Simulation summary

At the PBEsol at r2SCAN's lattice level, the Fe_Ga–S_N center in alpha-gallium nitride (q = +1, C3v) shows a mean separation of the defect's sulfur atom from 3 neighbouring gallium atoms of 2.257 Å.